Calculated properties

Calculations on Cu2SrO3 (#65) with DFT-r2SCAN yield a compression modulus of 108 GPa. With r²SCAN+rVV10, we obtain for Cd3In2S6 (Cm) a compression modulus of 38 GPa. With DFT-r2SCAN, we obtain for AuLaO3 (#14) a compression modulus of 100 GPa. With DFT-r2SCAN, we obtain for TaNbO2N2 (C2/m) a compression modulus of 220 GPa. With DFT-r2SCAN, we obtain for Al4Fe3Mn2 (#1) a compression modulus of 118 GPa. With DFT-r2SCAN, we obtain for Zn2Sc5Sb (#140) a compression modulus of 76 GPa. Calculations on AuRh2Hf (#123) with DFT-r2SCAN yield a compression modulus of 219 GPa. With DFT-r2SCAN, we obtain for Y2Os3B5 (C2) a compression modulus of 180 GPa. Calculations on Sn6Mn6Tm (#191) with DFT-r2SCAN yield a compression modulus of 65 GPa. With DFT-r2SCAN, we obtain for NbTi4C4 (#12) a compression modulus of 217 GPa. Calculations on SnIn3I5 (#19) with r²SCAN+rVV10 yield a compression modulus of 18 GPa. With DFT-r2SCAN, we obtain for Bi3Sr5O12 (#2) a compression modulus of 112 GPa.